Simulation summary

At the HSE06 level, AuCoIn$_{3}$ (11$\bar{2}$0) (P3m1, No. 156) (4.5 Å thick film) shows an electron work function of 4.20 eV.

At the CAM-B3LYP level, Zr at the Al position in aluminum nitride (AlN) (F$\bar{4}$3m, No. 216) (site fraction 1/27) (remark: doubtful) shows a total spin magnetic moment of the cell of 0.250 Bohr magnetons and a largest on-site spin moment of 0.058 Bohr magnetons.